crystal, case, theory, remark, result
amorphous InGaZnO4 (cooled at 3 K/ps), "Ga atom (bonded to 5 O; 2.60 Å from the defect) at interstitial H (charge +1; as a hydroxyl; nearest metals Ga at 2.3 Å, Ga at 2.6 Å, In at 2.8 Å, Zn at 2.9 Å and In at 3.0 Å)", r2SCAN, "such values missed their lab check; a learned potential made the glass; includes a lasting rearrangement of the glass; the sign means little, as η is near 1", ⁷¹Ga C_Q 5.8 MHz; electric-field-gradient (EFG) asymmetry η 0.92
amorphous oxide of In and Ga in the atomic ratio 1:5, "Ga atom (bonded to 5 O; 3.92 Å from the defect) at interstitial H (charge +1; as a hydroxyl; nearest metals Ga at 2.3 Å, Ga at 2.5 Å, Ga at 2.5 Å, Ga at 2.7 Å and Ga at 3.2 Å)", LAK on r2SCAN geometries, "such values missed their lab check; a learned potential made the glass; the sign means little, as η is near 1", ⁷¹Ga C_Q -7.7 MHz